Within HSE12s, the Hf₂TaNbO₈ (0 1 0) surface [Cmm2] (film thickness 10.2 Å) (remark: doubtful: a label or description may not fit the structure that was computed) is found to have a WF of 3.4 eV.

The (001) surface of Ti2NbSi6 [C222] (19.7 Å film) was studied in r2SCAN+D3(BJ), where its WF equals 3.8 eV.

Within HISS, the ScTe (11-20) surface [P6₃/mmc] (film thickness 6.1 Å) is found to have a WF of 3.2 eV.

Within DFT (LDA), the CoCu₂Al₄ (0 0 1) surface [C2/m] (film thickness 8.0 Å) is found to have a WF of 4.0 eV.

The (101) surface of La3Zn2 [I4/mmm] (7.3 Å film) was studied in r2SCAN+rVV10, where its WF equals 3.1 eV.

Within SG4, the TiAl₂ (0 1 0) surface [Pmmn] (film thickness 5.6 Å) is found to have a WF of 3.9 eV.

Within DFT (LDA), the CoSn₄ (0 1 0) surface [Ccce] (film thickness 11.5 Å) is found to have a WF of 4.3 eV.

The (10-10) surface of Zr6ZnSb2 [P-62m] (19.8 Å film) was studied in DFT (LDA), where its WF equals 4.0 eV.

Within DFT (LDA), the (101) surface of Hf4FeSi [P4/mcc] (6.1 Å film) is found to have a WF of 3.6 eV.

the Zr₆PdTe₂ (10-10) surface [P-62m] (film thickness 20.0 Å) was studied in DFT (r2SCAN), where its WF equals 3.7 eV.

Within DFT (PBEsol), the (11-20) surface of CoCu [R-3m] (5.0 Å film) is found to have a WF of 4.5 eV.

the Ti₆C₂O (0 0 1) surface [P4₂/mnm] (film thickness 4.6 Å) was studied in r2SCAN+D3(BJ)-ATM, where its WF equals 3.5 eV.

the MgRh₂Si (1 1 0) surface [Fm-3m] (film thickness 6.3 Å) was studied in hybrid DFT (HSE06), where its WF equals 4.1 eV.

the Ca₅RhPd₄ (1 0 1) surface [P4/mmm] (film thickness 10.3 Å) was studied in SCAN+rVV10, where its WF equals 2.9 eV.

The (101) surface of Y5PtAu4 [P4/mmm] (10.4 Å film) was studied in hybrid DFT (HSE06), where its WF equals 3.5 eV.

the Au₈Al (1 0 1) surface [I4/mmm] (film thickness 7.2 Å) was studied in DFT (LDA), where its WF equals 5.3 eV.

the V₈Ni (1 0 0) surface [I4/mmm] (film thickness 8.7 Å) was studied in DFT (r2SCAN) (remark: doubtful: the cells may be in different spin or electronic states, so their differences needn't come from the stated change), where its WF equals 3.9 eV.

the B₅P₂AsSb₂ (11-20) surface [R3m] (film thickness 5.2 Å) was studied in DFT (r2SCAN), where its WF equals 5.4 eV.

the MgCu₄P₂ (0 0 1) surface [P4₂/mnm] (film thickness 9.3 Å) was studied in HSEsol, where its WF equals 5.1 eV.

the Pd₇Cu₄In (0 0 1) surface [P-1] (film thickness 6.6 Å) was studied in DFT (PBEsol), where its WF equals 5.2 eV.

Within vdW-DF3-opt2, the VMo (1 1 0) surface [Pm-3m] (film thickness 6.4 Å) is found to have a WF of 4.9 eV.

The (100) surface of HfNi7As2 [I4/mmm] (5.6 Å film) was studied in r2SCAN+SOC, where its WF equals 4.4 eV.

The (001) surface of NbWB [Cmcm] (4.7 Å film) was studied in r2SCAN+SOC, where its WF equals 3.9 eV.

the IrRhZnSn (1 1 0) surface [F-43m] (film thickness 8.8 Å) was studied in DFT (LDA), where its WF equals 5.1 eV.

The (110) surface of HfTi3Ga2 [Pmc21] (9.5 Å film) was studied in MS-B86bl, where its WF equals 3.2 eV.

Within HSE12, the MgGa (11-20) surface [P-6m2] (film thickness 9.5 Å) (remark: doubtful) is found to have a WF of 3.3 eV.

Within vdW-DF2, a (100)-oriented slab of CaAuZn₃ (ca. 8 Å thick) is found to have a WF of 3.9 eV.

the HfNb₂P (0 1 0) surface [Cmcm] (film thickness 9.8 Å) was studied in DFT (PBEsol), where its WF equals 3.8 eV.

the Ga₂Al₃O₈ (1 0 0) surface [C2/m] (film thickness 4.5 Å) was studied in DFT (r2SCAN), where its WF equals 6.6 eV.

Within optPBE-vdW, a sheet of Zr2TaSe5Te [Cm] (1 layer) (remark: doubtful) is found to have a WF of 5.1 eV.

the Rh₃Cu (11-20) surface [R-3m] (film thickness 5.3 Å) was studied in r2SCAN+SOC, where its WF equals 4.7 eV.

Within hybrid DFT (HSE06), the TiIr₂RhAl₄ (11-20) surface [R-3m] (film thickness 8.5 Å) (remark: not the ground state) is found to have a WF of 4.7 eV.